Simulation summary

Within B3LYP-D4/C-PCM with no outer waters, Ce(C₂H₆O₇P₂)(OH)(H₂O)₅⁺ (aq) (dodecahedral, singlet, ligand bound by 2 phosphoryl O, protonated at alcohol O and phosphoryl O ×2; ligand, in any protonation state: 1-hydroxyethane-1,1-diphosphonate) is found to have a d_min(Ce–Ophosphoryl) of 2.253 Å, a longest bond from Ce to a ligand phosphoryl O of 2.269 Å, a r(Ce-OH) of 2.089 Å, a shortest Ce–OH2 bond length of 2.526 Å and a longest Ce–OH2 bond length of 2.664 Å.